First-principles data

C9H8N2O7 (Fdd2) was studied in r²SCAN+rVV10, where its distance between the nearest carbon and hydrogen atoms equals 1.09 Å, its distance between the nearest carbon and oxygen atoms equals 1.19 Å and its distance between the nearest oxygen and nitrogen atoms equals 1.38 Å.
Within r²SCAN, orthorhombic VPd₄Au (Pmmm, no. 47) is found to have a shortest Pd–Pd distance of 2.63 Å, a distance between the nearest vanadium and palladium atoms of 2.67 Å and a shortest Au–Au distance of 2.79 Å.
Within r²SCAN, tetragonal PmYNb₂O₈ (I-4, no. 82) is found to have a distance between the nearest niobium and oxygen atoms of 1.87 Å, a distance between the nearest yttrium and oxygen atoms of 2.36 Å and a distance between the nearest promethium and oxygen atoms of 2.41 Å.
Within r²SCAN, tetragonal Y₂Ti₂Ge₂C (I4/mmm, no. 139) is found to have a distance between the nearest titanium and carbon atoms of 2.09 Å, a distance between the nearest yttrium and carbon atoms of 2.50 Å and a distance between the nearest titanium and germanium atoms of 2.82 Å.
tetragonal Cs₂PuI₂Br₄ (I4/mmm, no. 139) was studied in r²SCAN+rVV10, where its distance between the nearest plutonium and bromine atoms equals 2.75 Å, its distance between the nearest plutonium and iodine atoms equals 2.98 Å and its distance between the nearest cesium and bromine atoms equals 3.98 Å.
W3Ir5 (Cmmm) was studied in r²SCAN, where its distance between the nearest tungsten and iridium atoms equals 2.73 Å and its shortest Ir–Ir distance equals 2.75 Å.
tetragonal Y₂AuAl₈ (P4/mmm, no. 123) was studied in r²SCAN, where its distance between the nearest gold and aluminum atoms equals 2.60 Å, its shortest Al–Al distance equals 2.92 Å and its distance between the nearest yttrium and aluminum atoms equals 2.99 Å.
Within r²SCAN+rVV10, triclinic C₁₃H₁₀BrN₃O₂ (P-1, no. 2) is found to have a distance between the nearest carbon and hydrogen atoms of 1.08 Å, a distance between the nearest carbon and oxygen atoms of 1.22 Å, a distance between the nearest carbon and nitrogen atoms of 1.32 Å, a shortest C–C distance of 1.35 Å and a distance between the nearest carbon and bromine atoms of 1.91 Å.